First-principles data

Q: What does PBEsol give for CaCe₂O₄ (Fd3̄m)?
A: The Voigt-Reuss-Hill Poisson ratio ν_VRH is 0.350, the vL (polycrystal) is 5.161 km s⁻¹, the polycrystalline transverse sound velocity is 2.478 km s⁻¹ and the Debye temperature derived from elastic moduli is 321.4 K.

Task: estimate the PBEsol result for V₃CuN (Pm3̄m).
Answer: Voigt-Reuss-Hill Poisson ratio ν_VRH 0.323, vL (polycrystal) 7.354 km s⁻¹, polycrystalline transverse sound velocity 3.759 km s⁻¹ and Debye temperature derived from elastic moduli 555.9 K